First-principles data

Compound	Space group	Theory	Remark	Formation energy [eV per atom]
Pb7S5Se2	C2/m	MACE-MPA-0 (machine-learned potential)	-	-0.55
Ge₄IrRh	No. 123	PET-OMat-S (machine-learned potential)	-	-0.28
UCoGa5	P4/mmm	HSE	-	-0.28
S₄TeZr	No. 10	DFT-LDA	doubtful: it includes the strain energy of another functional's geometry	-0.87
AgF₆Rb	No. 166	rSCAN	doubtful: it includes the strain energy of another functional's geometry	-1.51
MgRh₂S₄	No. 227	GGA-PBEsol	-	-0.78
AuCs₂P	No. 63	SevenNet-0 (machine-learned potential)	doubtful: it relaxed to a cell whose proportions differ from the given one's by over 8%	-0.50
AlCTiW	No. 164	PET-OMat-S (machine-learned potential)	-	-0.41